[DFT-r2SCAN] Al at the Σ13 (510) symmetric tilt grain boundary about [001] in bcc Mo, substituting for Mo 3.0 Å from the boundary plane, one solute atom per 0.76 nm² (remark: this method missed its lab check): segregation energy from substitutional solution in bulk molybdenum (negative when the solute is bound) = 0.06 eV
[rev-vdW-DF2] NHN adsorbed on Rh(211): minimum adsorbate–surface N–Rh distance = 1.99 Å, length of the N–N bond in the adsorbed state = 1.38 Å, d(N–H) in the adsorbate = 1.03 Å
[r²SCAN + Boltzmann transport with a constant mean free path] Ag1 Ca1 (space group Cmcm), r2SCAN structure, axes a < c < b (remark: not checked against measurements): orbital MR (B ⊥ I, Bλ = 100 T nm, three-axis average) = 1.5 %, orbital MR (B ⊥ I, Bλ = 1000 T nm, three-axis average) = 37 %, longitudinal orbital MR (three-axis average, field × mean free path = 100 T nm) = 0.62 %, longitudinal orbital MR (three-axis average, field × mean free path = 1000 T nm) = 13 %
[ωB97X-D3(BJ)] gaseous InH2(SMe), name: dihydrido(methanethiolato)indium: zero point energy (ZPE) = 1.400 eV, harmonic wavenumber of the lowest-frequency vibration = 34 cm⁻¹, highest harmonic vibrational frequency = 3168 cm⁻¹
[DFT-PBEsol] Si(100)-(2×1) with the dangling bond of each dimer atom saturated by H, band of the symmetric Si-C stretch of CH3 bonded to Si (one mode per cell) at the reacting site after the step Si-H* + SiMe3(NMe2) → Si-SiMe3* + HNMe2, 1.2 nm² cell (remark: the product may have lower forms): harmonic normal-mode frequency = 615 cm⁻¹
[DFT-r2SCAN] amorphous InGaZnO4 containing an H_i defect, 168-atom sample no. 4, Fermi level at the conduction band minimum, against ½H2 (remark: a learned potential made the glass; not checked against measurements): formation energy at the most stable site in charge state +1 = -1.22 eV, formation energy at the most stable site in charge state -1 (hydride only at charge -1) = 0.84 eV
[DFT-r2SCAN] anatase TiO2 (space group I4_1/amd), vacant oxygen site complexed with a magnesium-on-titanium substitution, charge 0 (remark: such values missed their lab check): initial-state O 1s core-level binding-energy shift relative to the perfect crystal, averaged over 2 atoms 1.9 Å from the defect center = -0.05 eV, initial-state O 1s core-level binding-energy shift relative to the perfect crystal, averaged over 2 atoms 2.4 Å from the defect center = -0.40 eV, initial-state O 1s BE shift vs. pristine bulk (one atom, 3.1 Å from defect center) = -0.46 eV, initial-state O 1s core-level binding-energy shift relative to the perfect crystal, averaged over 4 atoms 3.2 Å from the defect center = 0.05 eV, initial-state O 1s core-level binding energy shift relative to the pristine crystal, averaged over 2 atoms at 4.0 Å from the defect center (lower value of 2 inequivalent site types at that distance) = -0.06 eV, O 1s BE shift vs. defect-free bulk in the initial-state approximation (single atom 4.0 Å from the defect centre, higher-valued of 2 environments at this distance) = 0.52 eV
[B2GP-PLYP-D3(BJ)//ωB97X-D3(BJ)] the gas-phase ion-pair formation e⁻ + VCp → V⁺ + Cp⁻ + e⁻ (remark: not checked against measurements): reaction threshold energy from thermochemistry at 0 K = 8.34 eV
[transition-state theory on rev-vdW-DF2//r²SCAN+rVV10] amorphous SiO2 with 4.1 OH per 100 Å² of surface, reaction [C4H9O3P]H* + Hf(NMe2)4 → [C4H9O3P]Hf(NMe2)3* + HNMe2 (Hf(NMe2)4 = tetrakis(dimethylamido)hafnium) at a full inhibitor layer of butylphosphonic acid (bound by BuPO3H2 + OH* → PC4H10O3* + H2O; 3.4 per nm²), less one molecule per cell,, 1.45 nm² cell, gas at 10 Pa (remark: not checked against measurements; a chelated product may be lower; an upper limit; one patch of a glass that a learned potential made; the slab has a lower form; with estimated vibrations): log₁₀ of the net reaction rate per surface site (s⁻¹) at 150 °C, side reactions ignored = 4.1, log₁₀ of the net reaction rate per surface site (s⁻¹) at 250 °C, side reactions ignored = 4.1, log₁₀ of the net reaction rate per surface site (s⁻¹) at 350 °C, side reactions ignored = 4.0
[scalar-relativistic PBE0] isolated neutral Ge–Br atom pair, lowest electronic state found, head-on collision, by centre-of-mass energy (remark: not checked against measurements): distance of closest approach r0 at E = 1000 eV = 0.602 Å, distance of closest approach r0 at E = 3000 eV = 0.4187 Å
[PW6B95-D3(BJ)//ωB97X-D3(BJ)] gas-phase ligand exchange Rh(hfac)(CO)2 + Al(CH3)3 → Rh(CH3)(CO)2 + Al(hfac)(CH3)2, hfac: hexafluoroacetylacetonate (remark: not checked against measurements): enthalpy of reaction at 298 K = -37.7 kJ/mol
[B2GP-PLYP-D3(BJ)//ωB97X-D3(BJ)] gas-phase bond fission of RuCl2(CO)3 yielding RuCl(CO)3 + Cl (remark: not checked against measurements): D_0 = 3.02 eV
[r²SCAN+rVV10//rev-vdW-DF2] AlB2-type TaB2 (space group P6/mmm) (remark: not checked against measurements): formation enthalpy at 298 K including harmonic vibrational contributions = -0.705 eV per atom
[HSE06 on r²SCAN geometries] amorphous In-Ga-Zn oxide (In:Ga:Zn = 1:3:6), O atom (bonded to 2 In and 2 Zn; 3.13 Å from the defect) at an O vacancy (charge +2; the missing O was bonded to 4 Zn; nearest metals Zn at 2.2 Å, Zn at 2.3 Å, Zn at 2.5 Å, Zn at 2.6 Å and Zn at 2.7 Å) (remark: such values missed their lab check; a learned potential made the glass): ¹⁷O quadrupolar coupling constant C_Q = -2.38 MHz
[DFT-HSE06] Ga1 P1, ruthenium-on-gallium substitution, net spin 0 μB at charge +1 and 1 μB at charge 0 (remark: such energies were too low in their lab check): vertical PL energy, conduction band electron captured by the defect at q = +1 = 1.22 eV, vertical excitation energy from the defect level to the CBM, initial charge state 0 = 1.63 eV, classical (Franck-Condon) emission energy for radiative hole capture at charge 0 = 0.63 eV, vertical hole photoionization energy of the defect in charge state +1 = 1.04 eV
[PBE0-D3(BJ)//ωB97X-D3(BJ)] gas-phase dissociative electron attachment e⁻ + Ta(NtBu)F3 → TaF3 + NtBu⁻ (remark: not checked against measurements): reaction threshold energy from thermochemistry at 0 K = 5.67 eV
[rev-vdW-DF2 on r²SCAN+rVV10 geometries] SiOCN (amorphous, 11 at% H, model formula Si40O40N18C10H14), reaction Si-N + H2O → Si-OH + H-N of one molecule with one Si-N bond, mean over 3 typical bonds (remark: barely checked against measurements; the glass is a bond-switching model; probably about 0.2 eV too low, to judge by coupled cluster on molecules; at some sites the attacked bond doesn't fully break; at some sites it includes a lasting rearrangement of the glass; at some sites a higher saddle may lie on the way): reaction barrier measured from the free molecule and the empty glass = 1.39 eV
[ωB97M-V//r²SCAN+rVV10] hydroxylated m-HfO2(-111) with 2.3 terminal OH and 2.3 μ-OH per nm², etch step *Hf + *OH + HF(g) → *Hf-F + H2O(g) (HF turning OH into H2O), 1.31 nm² cell (remark: not checked against measurements; a barrierless path may exist; a higher saddle may lie on the way; a lower path may exist; the saddle covers only a later part of the step): Ea from the initial state of the path = 0.05 eV, energy of the transition state relative to the isolated reactants = -1.49 eV
[DFT-PBEsol] Al_5 on clean Ta-terminated θ-TaN(0001), lowest form found, unreacted with the surface (remark: the same calculation in r2SCAN+rVV10 missed its lab check; a larger cell may hold a lower, longer shape): binding energy per atom relative to isolated adatoms (positive = bound) = 0.54 eV, single-atom removal energy, referenced to an isolated adatom on the surface = 1.09 eV, formation energy per atom relative to the bulk metal = -0.81 eV, Eb = (E_slab + n E_atom − E_cluster/slab)/n = 4.62 eV, E_frag (3 + 2 atoms, fragments adsorbed) = 1.18 eV
[DFT-r2SCAN] a Ge dangling bond (backed by two Ge and one O) with added H near the interface of HfO2 on Ge(001), 0.3 Å into the Ge from interface 2, the lower (001) face of Ge against HfO2 (remark: one site in one model; a lower structure may be missing; not checked against measurements): defect passivation energy with chemical potentials set by H2 molecules (Fermi energy at Ge midgap, negative if exothermic) = -0.43 eV
[DFT-HSE06] wurtzite GaN alloyed with Sr and Ti at 8.33% and 8.33% of the cation sites, respectively, stress-free, one quasi-random Ga40Sr4Ti4N48 cell (remark: not checked against measurements): cell parameter a = 3.260 Å, cell length c = 5.241 Å
[r²SCAN+rVV10] one Ga atom on free-standing graphene with a trivacancy (remark: not checked against measurements; the path didn't fully converge; leaving the opening costs more): permeation barrier across the sheet, referenced to the lowest-energy site = 2.03 eV
[rev-vdW-DF2] adsorbed CH3 on Ru(10-15): minimum adsorbate–surface C–Ru distance = 2.14 Å, minimum adsorbate–surface H–Ru distance = 2.01 Å, max. C-H bond length (adsorbate) = 1.15 Å
[HISS] O vacancy near the SiO2/4H-SiC(11-20) interface, 0.0 Å into the amorphous SiO2 from interface 1, total charge 0, reaction: Si-Si + H2 → Si-H + H-Si (remark: one path at one site in one model; may include a change elsewhere in the stack; not checked against measurements): saddle-point energy relative to the neutral site and H2 at infinite separation = 2.38 eV, relative energy of the final state (zero: separated neutral site and H2 gas molecule) = 0.27 eV
[DFT-r2SCAN] a-Ga-Zn-O (cation ratio Ga:Zn = 2:1), O atom (bonded to 3 Ga; 3.01 Å from the defect) at an O vacancy holding one H (charge +1; as H on metal; the missing O was bonded to 3 Ga; nearest metals Ga at 1.8 Å, Ga at 2.0 Å, Ga at 2.3 Å, Zn at 3.2 Å and Ga at 3.3 Å) (remark: not checked against measurements; a learned potential made the glass; without the cell's charged background, about 0.2 eV higher per unit of positive charge; with the core hole its sign may differ): initial-state O 1s binding energy relative to the average for oxygen in the defect-free film = 0.45 eV, initial-state contribution to the O 1s binding energy shift, referenced to the same atom with no defect present = 0.03 eV
[DFT (LDA)] monoclinic (P21/c) Hf0.5Zr0.5O2 with Ba on 3.12% of the cation sites and compensating vacancies on 1.56% of the O sites, clamped to the polar phase's (111) plane at +2% biaxial strain, in its own lowest orientation, one quasi-random Zr16Hf15BaO63 cell (remark: not checked against measurements): shortest edge length of the pseudo-cubic unit cell = 4.917 Å, intermediate pseudocubic lattice parameter = 5.081 Å, max(apc, bpc, cpc) = 5.289 Å
[RPBE//r²SCAN+rVV10] initially bare β-Si3N4(10-10) surface at an adsorbed Cl coverage of 13.6 nm⁻², 1.32 nm² cell (remark: a rebuilt layer, which a real surface needn't reach): change in vacuum level on surface modification, aligned to the potential in the slab interior = 0.23 eV
[r²SCAN ΔSCF on r²SCAN+rVV10 geometries] a-Al2O3 functionalized with OH at 7.2 groups/nm², C atom (bonded to 3 H and Al) of intact adsorbed AlMeCl2, coverage 0.90 per nm² (remark: its lab check passed, but had no case like this; one small patch, and a learned potential made the glass; the surface is metastable, as it has a lower form): binding energy Eb of the carbon 1s level with respect to the vacuum level of the surface without adsorbates (calibrated to one measured line) = 288.73 eV
[DFT (LDA)] wurtzite AlN alloyed with Ca and Ta at 33.3% and 16.7% of the cation sites, respectively, stress-free, one quasi-random Al24Ca16Ta8N48 cell (remark: the same calculation in r2SCAN+rVV10 missed its lab check; functionals disagree widely): square of the thickness-mode electromechanical coupling factor kt = 39.0 %
[DFT-r2SCAN] amorphous mixed oxide of indium, gallium and zinc in the atomic proportions 3:1:2, O atom (bonded to 3 In and 1 Zn; to 2 In and 1 Zn without the defect; 3.56 Å from the defect) at interstitial H (charge -1; as a hydroxyl; nearest metals Zn at 2.3 Å, In at 2.4 Å, In at 2.7 Å, In at 2.8 Å and In at 3.0 Å) (remark: not checked against measurements; a learned potential made the glass; metals trap two of the electrons, and in HSE06 such forms are almost never as stable as charge +1; includes a lasting rearrangement of the glass; without the cell's charged background, about 0.2 eV higher per unit of positive charge; with the core hole its sign may differ): initial-state O 1s binding energy relative to the average for oxygen in the defect-free film = -0.07 eV, initial-state contribution to the O 1s binding energy shift, referenced to the same atom with no defect present = 0.20 eV
[scalar-relativistic r²SCAN] isolated neutral Rb–Au atom pair, lowest electronic state found: E_HOMO at R = 2.4 Å = -4.30 eV
[transition-state theory on ωB97M(2)//PBE0-D3(BJ)] gas-phase reaction V(NMe2)4 → VH(NMe2)3 + MeN=CH2 (remark: not checked against measurements): common logarithm of the unimolecular rate coefficient in the high-pressure limit (s⁻¹), 200 °C = -8.7, common logarithm of the unimolecular rate coefficient in the high-pressure limit (s⁻¹), 300 °C = -4.8, common logarithm of the unimolecular rate coefficient in the high-pressure limit (s⁻¹), 400 °C = -2.0